Zn$_7$S$_3$SeTe$_3$ (space group R3m, rhombohedral) was studied in DFT-r2SCAN, where its volume equals 23.8 Å³ per atom. ordered Ge$_{0.5}$Si$_{1.5}$C$_3$ (space group Cm, monoclinic) (at a pressure of 15 GPa) was studied in HSEsol, where its volume equals 9.0 Å³ per atom. Ga$_2$AlBAs$_4$ (space group I$\bar{4}$2m, tetragonal) was studied in DFT-PBEsol, where its volume equals 20.1 Å³ per atom. Within DFT-r2SCAN, Al3BN4 (space group P-43m) (at 6 GPa) is found to have a volume of 9.0 Å³ per atom. Within DFT (LDA), CsIF$_6$ (space group R$\bar{3}$, rhombohedral) (biaxially strained by +2% in the (10$\bar{1}$0) plane) is found to have a volume of 16.8 Å³ per atom. Ti2WAl3 (space group P2/m) was studied in MACE-MPA-0 (machine-learned potential), where its volume equals 15.7 Å³ per atom. Within HSEsol, Pt$_3$Cu$_2$Ge (space group Cmmm, orthorhombic) is found to have a volume of 13.6 Å³ per atom. Within BEEF-vdW, Ba$_2$CaAu (space group P4/mmm, tetragonal) is found to have a volume of 43.4 Å³ per atom. Na$_2$MgSnTe$_4$ (space group P2/m, monoclinic) was studied in HISS, where its volume equals 29.6 Å³ per atom. Within DFT-PBEsol, ordered Cd$_{0.75}$Zn$_{0.25}$S$_{0.25}$Te$_{0.75}$ (space group R3m, rhombohedral) (biaxially strained by +1.5% in the (11$\bar{2}$0) plane) is found to have a volume of 30.6 Å³ per atom. Within MACE-MPA-0 (machine-learned potential), CaAuMnSi$_2$ (space group I$\bar{4}$m2, tetragonal) is found to have a volume of 17.9 Å³ per atom. Within DFT-r2SCAN, CaMg3AsSe2Cl (space group Immm) is found to have a volume of 22.3 Å³ per atom. Within DFT-r2SCAN, Nb$_2$RuNiSn$_2$ (space group I$\bar{4}$2d, tetragonal) is found to have a volume of 18.7 Å³ per atom. ordered CaS$_{0.5}$Se$_{0.5}$ (space group R3m, rhombohedral) was studied in DFT-r2SCAN, where its volume equals 25.0 Å³ per atom. La$_3$ScO$_6$ (space group R$\bar{3}$, rhombohedral) was studied in SG4, where its volume equals 16.1 Å³ per atom. ordered Hf$_{0.5}$Zr$_{1.5}$In (space group P$\bar{3}$m1, trigonal) was studied in HSEsol, where its volume equals 21.5 Å³ per atom.